Within r2SCAN meta-GGA, interstitial Al at the Frank partial of interstitial type in Si [Fd-3m, cubic] (Burgers vector 1/3⟨111⟩, line along ⟨110⟩, fault plane (111), core structure: 5/7 ring, with every atom fourfold, one defect per 15.4 Å of line) (remark: not checked against measurements) is found to have a +1/0 charge-state transition energy at the dislocation core, referenced to the bulk valence band edge of 0.23 eV and a 0/-1 charge-state transition energy at the dislocation core, referenced to the bulk valence band edge of 0.35 eV. Interstitial Si at the Si core of the basal 90° Shockley partial in SiC [P63mc, hexagonal] (4H polytype, Burgers vector 1/3⟨1-100⟩, line along ⟨11-20⟩, glide plane (0001), core structure: glide set, with the double-period reconstruction, one defect per 12.3 Å of line) was studied in HSE06 on r²SCAN geometries (remark: not checked against measurements), where its bulk defect level (+2/0) above E_v equals 2.17 eV. Within HSE06 on r²SCAN geometries, Na on Ga's site at the threading mixed (a+c) dislocation in GaN [P63mc, hexagonal] (b = 1/3⟨11-23⟩, line direction [0001], slip plane (1-100), lowest-energy core found, one defect every 10.4 Å along the line) (remark: not checked against measurements) is found to have a bulk defect level (0/-1) above E_v of 0.97 eV and a bulk defect level (-1/-2) above E_v of 1.07 eV. Interstitial Cu at the As core of the Lomer edge dislocation in GaAs [F-43m] (Burgers vector 1/2⟨110⟩, line along ⟨110⟩, glide plane (001), core structure: 5/7 ring, one defect per 16.0 Å of line) was studied in r2SCAN meta-GGA (remark: not checked against measurements; includes the potential of a charged line, which depends on the cell; the crystal between the cell's cores is strongly sheared), where its +1/-1 charge-state transition energy at the dislocation core, referenced to the bulk valence band edge equals 0.31 eV.